Compound; Symmetry; Case; Functional; Result
Mg2GeSnO6; Cc; +1% biaxial strain in the (100) plane; MACE-MPA-0 (machine-learned potential); "energy relative to the unstrained cell 1.179 meV/atom; mean in-plane stress, positive in tension 1.407 GPa"
W2MoVS8; Pmm2; -1.5% biaxial strain in the (010) plane; r2SCAN; calculated band gap 0.0 eV